First-principles data

At the r²SCAN level, the point defect Cr_Rh in VRh₃ in Pm3̄m, cubic (1 of 24 replaced) shows a lattice constant a of 3.774 Å, a mean distance from the doped site to its 12 nearest neighbours of 2.665 Å and a change in volume per atom of -0.023 %.
According to HSE, the Sc₃Rh₂In₃ (101̄0) surface in P6̄2m, hexagonal (film 19.2 angstroms in thickness) has a calculated band gap of 0.00 eV.
According to r²SCAN, K₃Pt₂O₄ in Cmcm, orthorhombic has a density of states within about 0.4 eV of the Fermi level of 0.469 states/eV per atom.
According to r²SCAN, the neutral point defect Fᵢ in Rb₂PdF₅ in P4/mmm, tetragonal (periodic cell with 32 atoms) (remark: doubtful: the average over energy may be far from the value at the Fermi level itself, and can even change the other way) has a density of states within about 0.4 eV of the Fermi level of 0.210 states/eV per atom.
At the r²SCAN+D3(BJ) level, the point defect O_N (site 5 of 6) in HfZr₄NbN₆ in P3m1, trigonal (1 of 18 replaced) shows a substitution energy of -1.36 eV.
At the BEEF-vdW level, the FeIr₂Rh (100) surface in I4̄m2, tetragonal (film 5.6 angstroms in thickness) shows a density of states within about 0.2 eV of the Fermi level of 1.460 states/eV per atom, a spin polarisation near the Fermi level of -11.47 % and a largest spin moment on one atom of 3.057 μB.
According to r²SCAN, a neutral F vacancy (site 1 of 3) in a sheet of MgSb2F8 (33-atom cell) has a net spin moment of the cell of 1 μB and a largest spin moment on one atom of 0.166 μB.
At the LDA level, the (110) surface of SrPbSe2 in P4/mmm (12.3 Å film) shows an electron affinity of 3.28 eV.
According to r²SCAN, the Sr₆GeN₂ (110) surface in C2/m, monoclinic (film 9.5 angstroms in thickness) has a work function of 2.46 eV.
At the MACE-MPA-0 (machine-learned potential) level, Sc3RhCo2 in P4/mmm shows a lowest optical phonon at the zone centre (negative if imaginary) of 93.66 cm⁻¹.
At the WC level, the (100) surface of RuRh3 in I4/mmm (7.5 Å film) shows a work function of 5.18 eV.
At the r²SCAN level, a neutral In vacancy (10-fold site) in Pd11Au4In9 in Cmmm (48-atom cell) shows a mean outward shift of the defect site's first shell of neighbours of 0.004 Å and a largest shift of a host atom of 1.556 Å.